revTPSS run on In4(P2S6)3 (space group P21/c) (remark: it relaxed far from the starting structure) finished: a-axis length = 8.340 angstrom, cell length b = 10.581 angstrom, lattice constant c = 18.341 angstrom, beta = 104.59 deg